First-principles data

hybrid DFT (HSE06) run on hexagonal UPdSn (P6₃/mmc, hexagonal) finished: calculated electronic band gap = 0.00 eV [measured: band gap 0 eV (CaIn2 type, a metal, no gap)]
RS-DDH run on monoclinic Ge₂H₄O₂SSe (Pc, monoclinic), at 1 GPa finished: calculated electronic band gap = 3.93 eV
hybrid DFT (HSE06) run on Lu2O2Cl5 (Cmmm) finished: calculated electronic band gap = 0.00 eV
DFT (r2SCAN) run on cubic silicon(IV) oxide (Ia3̄d, cubic), +0.75% biaxial strain in the (111) plane finished: calculated electronic band gap = 6.40 eV [measured: unstrained SiO2 (amorphous): band gap 8.9 eV (approximate)]
vdW-DF-cx run on triclinic SrVSbO₆ (P1̄, triclinic), P-1 order with 67% unlike pairs finished: calculated electronic band gap = 1.75 eV
HSE06+D3(BJ) run on trigonal Ta₂Sn₃S₁₀ (P3̄m1, trigonal) finished: calculated electronic band gap = 0.00 eV
DFT (r2SCAN) run on monoclinic C₆H₈Cl₂N₂Ni (P2/c, monoclinic), at 6 GPa finished: calculated electronic band gap = 1.06 eV
rev-vdW-DF2 run on rhombohedral SbN₉ (R3̄, rhombohedral), at 2 GPa finished: calculated electronic band gap = 2.34 eV
N12-SX run on trigonal Hf₃ZrSe₃Te₅ (P3m1, trigonal), at 2 GPa finished: calculated electronic band gap = 0.00 eV
MS-B86bl run on tetragonal Ag₄IrNiAl₆ (P4mm, tetragonal) finished: calculated electronic band gap = 0.00 eV
DFT (PBEsol) run on rhombohedral AgCu₂Al₄ (R3̄m, rhombohedral), at 6 GPa finished: calculated electronic band gap = 0.00 eV
DFT (r2SCAN) run on tetragonal CsRbCa₂P₂ (P4mm, tetragonal) finished: calculated electronic band gap = 1.99 eV
hybrid DFT (HSE06) run on monoclinic Ga₆AlInAs₇Sb (Cm, monoclinic), -1.5% uniaxial strain along [001] finished: calculated electronic band gap = 1.12 eV
HSE06+D3(BJ) run on monoclinic C₂H₆Hg (P2₁/c, monoclinic) finished: calculated electronic band gap = 5.07 eV
HSE06+D3(BJ) run on MnNbS4 (P2/m) finished: calculated electronic band gap = 0.00 eV
GAM run on rhombohedral Mn₂CrSnS₆ (R3, rhombohedral) finished: calculated electronic band gap = 0.00 eV